At the r²SCAN on r²SCAN+rVV10 geometries level, intact adsorbed N2H4 on bare, unpassivated (1̄11) surface of the monoclinic polymorph of HfO₂ (adsorbed at a surface density of 0.76 × 10¹⁴ per cm²) shows a vacuum-level shift upon adsorption (vs. the adsorbate-free surface) of -0.97 eV. At the HSE06 hybrid DFT level, C on O's site next to a vacancy of O in HfZrO4 (Pc) (an ordered alloy, in its lowest form at each charge) (remark: not checked against measurements) shows a trace of the relaxation volume tensor for q = -2, EF at the VBM of 5.8 Å^3, a V_rel (q = -2, EF = CBM) of 2.3 Å^3, a formation energy shift per percent of tensile biaxial (001) strain, q = -2, at EF = EV of -134 meV/% and a strain sensitivity of the charged-state formation energy at the VBM, q = -2, uniaxial tensile stress along [100], signed per unit tensile strain of 11 meV/%. According to DFT-LDA, a bilayer of WSSe (S-W-Se from the bottom) on WSe2 midway between AbA BcB and AbA CaC stacking (stacking listed bottom to top, anions in uppercase, layers strained to a common in-plane lattice constant) (remark: not checked against measurements) has a relative energy with respect to AbA BcB stacking of 23.80 meV per unit cell, a perpendicular distance between facing atomic planes of neighbouring layers of 3.125 angstrom and an electrostatic potential offset between vacuum plateaus (top minus bottom) of 602.0 mV. At the r²SCAN with HSE06 band edges level, a Gd atom occupying a La lattice site in hexagonal La₂O₃ (P3̄m1, #164) (at the chemical-potential limit giving the lowest formation energy, Δμ(Gd) = -0.19 eV, Δμ(La) = 0 eV (elemental references)) (remark: the guest's 4f shell is frozen; not checked against measurements) shows a defect formation energy of the +2 charge state for EF at the valence band edge of -1.35 eV, a defect formation energy of the 0 charge state for EF at the valence band edge of 0.20 eV and a midgap formation energy of 0.20 eV. At the ωB97X-D3(BJ) level, the transition state of the gas-phase silylation MoOCl3 + SiH4 → MoO(SiH3)Cl2 + HCl (doublet path) shows a H-Cl distance (forming bond) of 1.45 angstrom and a Mayer's bond order for the nascent hydrogen-chlorine bond of 0.57. According to PBEsol on r²SCAN+rVV10 geometries, Mg in place of Hf at the 180° domain wall on (010) in polar orthorhombic (Pca21) Hf0.5Zr0.5O2 (with the tetragonal pattern kept and the polar layers in register, cations ordered in planes that alternate along c, charge -2, defect at (0, 0, 0) of the non-polar parent's cell, one defect per 53 Å² of wall, wall moving with oxygen staying in its cation tetrahedron) (remark: not checked against measurements) has a pristine-wall migration barrier for the same area of wall of 0.127 eV. According to HSE06-D3(BJ)//r²SCAN+rVV10, the reaction O-H* + Zr(NMe2)4 → O-Zr(NMe2)3* + HNMe2 (Zr(NMe2)4 = tetrakis(dimethylamido)zirconium) on Cu2O(100) with 5.6 bridging OH per nm² (a model of copper's native oxide) (1.43 nm² cell) (remark: not checked against measurements) has a ΔEr for forming the adsorbed products from the non-interacting reactants of -2.40 eV, a reaction energy from the separated reactants to the separated products of -1.97 eV and an energy required to desorb the gaseous product of 0.42 eV. According to ωB97M-V//ωB97X-D3(BJ), the gas-phase dissociation Re(O)H⁻ → ReO⁻ + H (remark: not checked against measurements) has a dissociation energy (T = 0 K) of 2.99 eV. According to transition-state theory on rev-vdW-DF2//r²SCAN+rVV10, the reaction [C2H5O]* + MoCl5 → Cl* + [C2H5O]MoCl4 at a full inhibitor layer of ethanol (bound by EtOH + OH* → C2H5O* + H2O; 5.4 per nm²) on a-Al₂O₃ (7.2 OH/nm²) (supercell area 1.11 nm², p_gas = 10 Pa) (remark: not checked against measurements; from a constrained structure, not a true saddle; in the adsorbed product the ligand only bridges to the surface; one patch of a glass that a learned potential made; the slab has a lower form; with estimated vibrations) has a log10 of the net rate per site in s⁻¹ at 250 °C, ignoring competing reactions of -0.3, a log10 of the net rate per site in s⁻¹ at 400 °C, ignoring competing reactions of -0.8 and a log10 of the net rate per site in s⁻¹ at 550 °C, ignoring competing reactions of -1.1. According to HSE06 hybrid DFT, a Ga dangling bond (backed by three N) with added H near the interface of SiO2 on GaN(1-100) (0.6 Å from interface 1 on the GaN side) (remark: one site in one model; the passivant doesn't stay bonded at the defect; the defect moves or rebonds away from this site) has a spin-only total magnetic moment of the supercell, charge state +1 of 1 Bohr magnetons and a max. Hirshfeld spin per atom (Ga, q = +1) of 0.53 Bohr magnetons. At the r²SCAN+rVV10//rev-vdW-DF2 level, the splitting of surface-bound SiI₃N(C(CH₃)(NCH₃))(CH₃) into surface-bound SiI₂N(C(CH₃)(NCH₃))(CH₃) and one iodine adatom on the CsCl-type RuSi(110) face terminated by both ruthenium and silicon (remark: not checked against measurements; a lower, chelated state may have been missed) shows a ΔE of reaction with adsorbates at infinite separation of -2.21 eV. At the LAK on r²SCAN geometries level, arsenic-doped 4H-SiC (P6_3mc) containing 3.0×10²¹ cm⁻³ of substitutional As_Si (6.25% of that sublattice) (periodic supercell, dopant charge state q = 0, k site next to 4 C, undoped r2SCAN cell parameters, site point group 3m, SOC not included) (remark: the same calculation in HSE06 missed its lab check; another form is close in energy, and other methods may prefer it; the Fermi level is uncertain) shows an EF − EV of 3.301 eV. At the PBE0-D3(BJ)/SMD//B3LYP-D4 with no outer waters level, the reaction of [TiO(OH)₄]²⁻ with C₂H₄O₃ in water to give [TiO(C₂H₂O₃)(OH)₂]²⁻ plus 2 H₂O (ligand, in any protonation state: glycolate) (remark: not checked against measurements, and ωB97M-V/SMD's mean absolute error on binding constants is 8.1 log units) shows a decadic logarithm of Keq at 25 °C of 16.4. According to B3LYP-D4/C-PCM with 12 explicit outer waters, [Cu(OH)₄]− in water (square-planar geometry, singlet state) has a mean Cu–O(hydroxo) distance of 1.837 angstrom, a mean number of hydrogen bonds accepted from the solute by outer-shell water molecules of 2.7 and a ⟨nHB⟩ accepted from outer-shell waters of 7. According to r²SCAN on r²SCAN+rVV10 geometries, the reaction Si-N + H2O → Si-OH + H-N of one molecule with one Si-N bond in hydrogenated amorphous silicon carbonitride (SiCN:H) with 21% H (modelled as Si46N32C26H28) (at one 1.81 Å bond picked as typical, with the attacked Si bonded to 3 N and 1 C, and the leaving N to 3 Si at angles of 113° and 121° to the bond) (remark: the same calculation in r2SCAN+rVV10 missed its lab check on reaction energies; the glass is a bond-switching model; other bonds change too; this glass's gap and easiest reactions may be those of defects) has an overall reaction energy from the free gas molecule and guest-free glass to the product (negative if downhill) of 1.20 eV. According to PBEsol + Landauer transport, the (111)-oriented rocksalt-TiN/fcc-Cu heterointerface with N termination on the TiN side (bottom-up sequence, lattice matching 9:13 (surface cells), largest strain 0.8%, in-plane rotation of close-packed rows 14° per successive crystal) (remark: the same calculation in r2SCAN missed its lab check on sharp joins of pure metals; an idealized interface) has a resistance-area product of 1.53 fΩ m², a ⟨R⟩ for electrons incident from the bottom TiN of 67.9 %, a 1 − T̄ for electrons incident from the upper Cu (T̄ = mean transmission probability) of 61.9 % and an area-normalised Landauer conductance, G/A of 0.4241 ×10¹⁵ S/m². According to r²SCAN+rVV10, one Hf atom on free-standing monolayer 1H-MoS2 with two S vacancies, one in each face and as close as they can be (at the transition state for passing through) has a sheet deformation energy of 5.39 eV. According to RPBE//rev-vdW-DF2, the reaction TiCpCl3* → Ti(cyclo[CCHCHCHCH])Cl3* + H* on Si-terminated C49-TiSi2(021) (axes a < c < b) (remark: further bonds break past the saddle) has a transition-state energy relative to the gas-phase reactant of 1.92 eV. At the detailed balance with unit sticking on r²SCAN+rVV10//rev-vdW-DF2 level, SiH2I2 adsorbed on Si-terminated NbSi2(10-12) (remark: the same calculation in rev-vdW-DF2 missed its lab check on binding energies; an adsorbate has partly split; some starts fell apart, so it may be short-lived) shows a log10 of the thermal desorption rate constant k_des in s⁻¹ at 200 °C of 0.4, a log10 of the thermal desorption rate constant k_des in s⁻¹ at 300 °C of 3.2 and a log10 of the thermal desorption rate constant k_des in s⁻¹ at 400 °C of 5.1. According to transition-state theory on ωB97M-V//r²SCAN+rVV10 (no better than guessing on published processes), the initial uptake of MoO2Br2 with no inhibitor on OH-terminated amorphous WO₃ (4.1 groups/nm², a model for natively oxidized W) compared to OH-terminated amorphous SiO₂ (4.1 groups/nm²) (precursor pressure of 10 Pa) (remark: r2SCAN+rVV10 missed its lab check on sticking probabilities; first steps on ideal surfaces, not a film's selectivity; one patch of a glass that a learned potential made; the limits are for a further step that takes 1 s or no time; the slab has a lower form; this approach missed its lab check on selectivity) has a lower limit of log10 of the uptake rate on oxidised W over that on SiO₂ at 250 °C of -0.2, a lower limit of log10 of the uptake rate on oxidised W over that on SiO₂ at 400 °C of -0.1, a lower limit of log10 of the uptake rate on oxidised W over that on SiO₂ at 550 °C of -0.1, an upper limit of the base-10 logarithm of the uptake rate on oxidised tungsten relative to SiO₂ at 250 °C of 3.0, an upper limit of the base-10 logarithm of the uptake rate on oxidised tungsten relative to SiO₂ at 400 °C of 2.4 and an upper limit of the base-10 logarithm of the uptake rate on oxidised tungsten relative to SiO₂ at 550 °C of 1.9. According to r2SCAN meta-GGA, a C atom occupying a N lattice site paired with the N vacancy in B1 ZrN (lowest-energy structure on the migration pathway) (remark: a rival form or path lies close; not checked against measurements) has a relaxation volume of 2.3 Å^3. At the HSE06 on r²SCAN+rVV10 geometries level, a 4-layer stack of H-MoTe2 in AbA CaC AcA CaC stacking (stacking sequence read from the bottom up, capital letters denote anions) (remark: not checked against measurements) shows a CBM weight on layer 1 from the bottom of 7 %, a CBM weight on layer 2 from the bottom of 33 %, a CBM weight on layer 3 from the bottom of 42 % and a CBM weight on layer 4 from the bottom of 18 %. According to r2SCAN meta-GGA, an O atom (bonded to 1 In, 1 Ga and 1 Zn; 2.59 Å from the defect) at interstitial H (charge -1; as H on metal; nearest metals Ga at 1.8 Å, In at 2.0 Å, Zn at 2.5 Å, In at 3.1 Å and Ga at 3.2 Å) in amorphous oxide with a metal composition of In:Ga:Zn = 2:1:1 (remark: such values missed their lab check; a learned potential made the glass; usually not the lowest form at this charge) has a ¹⁷O quadrupolar coupling constant C_Q of 4.24 MHz and an asymmetry parameter η of the electric field gradient tensor of 0.28. According to HSE06 on r²SCAN geometries, an O atom (bonded to 2 In and 1 Ga; 3.07 Å from the defect) at interstitial H (charge -1; as H on metal; nearest metals In at 1.8 Å, Ga at 2.7 Å, In at 2.8 Å, Ga at 2.9 Å and Ga at 3.1 Å) in a-In-Ga-O (cation ratio In:Ga = 1:1) (remark: such values missed their lab check; a learned potential made the glass; usually not the lowest form at this charge) has a ¹⁷O quadrupolar coupling constant C_Q of 5.67 MHz. According to B3LYP-D4/C-PCM with no outer waters, the [TaO(OH)₅]²⁻ dianion in the aqueous phase (singlet state, octahedral geometry) has a tantalum–oxo bond distance of 1.816 angstrom, a shortest distance from Ta to a coordinated hydroxide oxygen of 2.037 angstrom and a longest Ta–O(hydroxide) bond length of 2.171 angstrom. According to CCSD(T)//ωB97X-D3(BJ), the gas-phase ion-pair formation e⁻ + PH2F → PHF⁺ + H⁻ + e⁻ (remark: not checked against measurements) has a thermodynamic threshold (T = 0 K) of 11.92 eV. At the r²SCAN-D4//ωB97X-D3(BJ) level, the capture of a free electron by vapor-phase AsH₂(NH₂) with dissociation to AsH₂⁻ + NH₂ (remark: not checked against measurements) shows a thermodynamic threshold (T = 0 K) of 1.34 eV. According to HISS, an O vacancy near the interface of amorphous SiO2 on amorphous InGaZnO4 (6.3 Å into the amorphous InGaZnO4 from interface 2, total charge +1, reaction: H in the O vacancy → the vacancy + H on a nearby anion) (remark: one path at one site in one model; not checked against measurements) has a forward energy barrier of 1.61 eV, a back-reaction barrier, Eb,rev of 0.93 eV and an energy of the final state relative to the initial state of 0.68 eV. At the RPBE level, the bcc Mo(110) / I4/mmm Al4Ca(100) junction (listed from the bottom up, matched at 21:3 surface cells, strained by up to 0.8%, each crystal's close-packed rows turned from the last one's by 9°) (remark: the same calculation in r2SCAN missed its lab check; an idealized interface) shows a work of adhesion between lower molybdenum and upper Al₄Ca of 2.60 J/m2. At the r²SCAN-D4/SMD//B3LYP-D4 with no outer waters level, the aqueous conversion of [ZrCl2(H2O)6]²⁺ (dodecahedral, singlet) to [ZrCl2(H2O)5]²⁺ (pentagonal bipyramidal, singlet) (any H2O consumed or released counted as liquid water) (remark: not checked against measurements) shows a standard Gibbs energy change (ΔG°, 25 °C) of 2.8 kJ mol⁻¹. At the r²SCAN + T-matrix and Boltzmann transport level, an Al atom occupying an In lattice site in InAs (neutral point defects, number density 1·10²⁰ cm⁻³) (remark: this method missed its lab check; the host's gap nearly or wholly closes in this functional) shows an average inverse relaxation time for phonon-defect scattering at 0.5 THz of 0.050 ns⁻¹, an average inverse relaxation time for phonon-defect scattering at 1 THz of 1.3 ns⁻¹, an average inverse relaxation time for phonon-defect scattering at 1.5 THz of 14 ns⁻¹ and an average inverse relaxation time for phonon-defect scattering at 2 THz of 58 ns⁻¹. At the HSE06 hybrid DFT level, F at an interstitial site paired with H at an interstitial site in InGaZnO₄ (P2/m, #10) (cation-ordered phase, lowest-total-energy configuration at each defect charge) (remark: not checked against measurements) shows a minimum principal component of the elastic dipole tensor for q = 0 (positive = expansive) of 9.6 eV, a middle principal value of the elastic dipole tensor Pij at q = 0 (positive = expands the crystal) of 17.5 eV and an elastic dipole tensor, max. principal value (q = 0, > 0 for expansion) of 19.0 eV.